film of ruthenium(0001) on brookite-type titanium dioxide (110) by r2SCAN+rVV10 with HSE06 band edges => electron barrier 0.560 eV [measured: Ru on TiO2 (rutile): Schottky barrier for electrons = 0 eV (n-type, in hydrogen atmosphere)]
KAs(001)/iron(II) fluoride (110) interface by r2SCAN+rVV10 => work of separation 0.541 J/m², shortest distance across 2.56 Å, interface dipole -1.79 eV
Ba<sub>2</sub>ZnAs<sub>2</sub>(110)/magnesium fluoride (110) interface by r2SCAN+rVV10 => work of separation 0.338 J/m², shortest distance across 2.65 Å, interface dipole -0.779 eV
zinc gallate (100) with a NaMgAs(001) overlayer by r2SCAN+rVV10 with HSE06 band edges => valence offset (film less substrate) 3.82 eV, conduction offset (film less substrate) 1.15 eV
NbAu<sub>2</sub>(10-10)/ruthenium(10-11) interface, fit 2 by r2SCAN+rVV10 => work of separation 5.39 J/m², shortest distance across 2.42 Å, contact potential -1.01 eV
FeNi<sub>3</sub>(110)/monoclinic hafnium oxide (10-1) interface by r2SCAN+rVV10 (remark: this method failed a lab check: work of separation) => work of separation 2.02 J/m²
magnesium fluoride (100)/lead zirconate (011) interface by r2SCAN+rVV10 => work of separation 0.947 J/m², shortest distance across 2.01 Å, interface dipole 0.982 eV
C2/c LaNbO4(110) on C2/c BiVO4(11-1) by r2SCAN+rVV10 => work of separation 1.96 J/m², shortest distance across 2.32 Å, interface dipole -1.58 eV
P6422 TaSi2(10-10) on Pnma CaZrO3(001) by r2SCAN+rVV10 with HSE06 band edges (remark: this method failed a lab check: a barrier's change between two metals on one substrate) => electron barrier 1.33 eV, hole barrier 4.31 eV
Al<sub>x</sub>Ga<sub>1−x</sub>N (x = 0.4375)/Al<sub>x</sub>Ga<sub>1−x</sub>N (x = 0.9375) grown on AlN(0001) by HSE06+SOC => electron barrier from the first layer into the second 0.759 eV, calculated first layer's gap 4.26 eV, calculated second layer's gap 5.47 eV
ruthenium(10-10)/MgTe<sub>2</sub>O<sub>5</sub>(010) interface by r2SCAN+rVV10 => shortest distance across 1.89 Å, interface dipole -0.375 eV
CaIn<sub>2</sub>P<sub>2</sub>(0001) with a gallium arsenide (111)B overlayer, fit 2 by r2SCAN+rVV10 with HSE06 band edges => valence offset (film less substrate) -0.301 eV, conduction offset (film less substrate) -0.137 eV
strontium titanate (100) with a barium oxide (100) overlayer, fit 2 by r2SCAN+rVV10 with HSE06 band edges => valence offset (film less substrate) 0.447 eV, conduction offset (film less substrate) 0.339 eV
Rb<sub>2</sub>Se<sub>3</sub>(010) with a cubic zinc sulfide (100) overlayer by r2SCAN+rVV10 with HSE06 band edges => valence offset (film less substrate) -1.13 eV, conduction offset (film less substrate) 0.729 eV
amorphous Al<sub>0.7</sub>Ho<sub>0.3</sub>O<sub>1.5</sub> on gallium nitride by dielectric-dependent PBE0 (remark: a learned potential made the glass; 4f levels left out) => calculated insulator gap 6.54 eV
In<sub>x</sub>Ga<sub>1−x</sub>As (x = 0.5625)/In<sub>0.75</sub>Al<sub>0.125</sub>Ga<sub>0.125</sub>As grown on InP(001) by HSE06+SOC => electron barrier from the first layer into the second 0.0268 eV, hole barrier from the first layer into the second 0.0165 eV, calculated first layer's gap 0.601 eV, calculated second layer's gap 0.644 eV